We ran PBEsol on ScZr3 (P4/mmm) and found that its density of states within about 0.2 eV of the Fermi level is 1.506 states/eV per atom, its mean Fermi velocity is 2.681 10⁵ m/s, its shear modulus (Hill average) is 30.12 GPa, its Young's modulus (Hill average) is 80.51 GPa, its elastic constant C11 is 135.4 GPa and its elastic constant C12 is 42.57 GPa.

When AlMnPdRu (F-43m, No. 216) (same cell size and shape as MnRuNiAl) is calculated with HSE06, the calculated band gap is 0.0 eV.

We ran LDA on AgGaY4 (P4/mmm, No. 123) and found that its formation energy is -0.3 eV per atom.

We ran PET-MAD-S 1.6 (machine-learned potential) on Mo6TiV (P4/mmm, No. 123) and found that its lowest optical phonon at the zone centre (negative if imaginary) is 142.1 cm⁻¹.

We ran PBEsol on HfCuAl2 (P4/mmm) and found that its volume is 16 Å³ per atom.

We ran HSE06 on Cu7Sn (Fm-3m, No. 225) and found that its Poisson's ratio (Hill average) is 0.330, its longitudinal speed of sound in a polycrystal is 4.501 km/s, its transverse speed of sound in a polycrystal is 2.269 km/s and its elastic Debye temperature is 320.0 K.

When GaIn2Zr (I4/mmm, No. 139) is calculated with LDA, the formation energy is -0.4 eV per atom.

When Ga2AlB3N2P4 (Cm) (+1.5% biaxial strain in the (001) plane, other dimensions held) is calculated with r²SCAN, the calculated smallest direct gap is 0.441 eV.

We ran PET-OMat-S+D3(BJ) (machine-learned potential) on In2N4SnZn (I-4, No. 82) and found that its volume is 15 Å³ per atom.

We ran optPBE-vdW on BIn3P2Sb2 (Pmm2, No. 25) and found that its lowest optical phonon at the zone centre (negative if imaginary) is -211.9 cm⁻¹.

When C3Ga4 (R-3m, No. 166) is calculated with MACE-MPA-0 (machine-learned potential) (remark: without LO-TO splitting), the highest zone-center phonon is 532 cm⁻¹.

When Hf2Ru3Sn (P-3m1, No. 164) is calculated with r2SCAN-L (remark: doubtful: it includes the strain energy of another functional's geometry), the formation energy is -0.7 eV per atom.

We ran r2SCAN+rVV10 on Ba2Mg2P4Sr (C2/m, No. 12) and found that its electron effective mass is 0.38 electron masses.

When Na2AcLuS4 (P2/m) is calculated with rMS-RPBEl (remark: doubtful), the electron effective mass is 0.59 electron masses.

When AgBiOTe (Cmme, No. 67) (1.5 GPa) is calculated with PBEsol, the calculated smallest direct gap is 0.624 eV.

We ran PBEsol on AlCuNi2 (P4/mmm, No. 123) and found that its bulk modulus is 187 GPa.

When AlAs3B2 (I-4m2, No. 119) is calculated with HSE06, the calculated smallest direct gap is 1.401 eV.

We ran vdW-DF2 on GaGeNb10 (C2/m, No. 12) and found that its density of states within about 0.4 eV of the Fermi level is 0.964 states/eV per atom.

We ran LDA (VWN) on TeV2 (P4/nmm, No. 129) and found that its density of states within about 0.2 eV of the Fermi level is 0.907 states/eV per atom.

When Co2GeZn2 (P-3m1, No. 164) is calculated with r²SCAN, the volume is 13 Å³ per atom.

We ran HSE06 on FeInMn2 (F-43m, No. 216) (remark: not the ground state) and found that its lowest optical phonon at the zone centre (negative if imaginary) is 129.1 cm⁻¹.

When Ag2Cl6RbY (R-3, No. 148) is calculated with GW (G0W0@HSE06), the calculated band gap is 5.9 eV.

We ran PBEsol on Ag3Pd (Pm-3m, No. 221) and found that its formation energy is 0.0 eV per atom.

We ran r2SCAN+D3(BJ)-ATM on Ba2BiO6Ta (R-3, No. 148) and found that its lowest optical phonon at the zone centre (negative if imaginary) is 24.15 cm⁻¹, its mean electronic relative permittivity is 5.136, its long-wavelength refractive index (mean over directions) is 2.266 and its birefringence (extraordinary less ordinary index) is -0.022.